compound, space group, functional, mean atomic volume [Å3/atom]
rhombohedral Cd₅Te₄S, R3m, r2SCAN, 33.1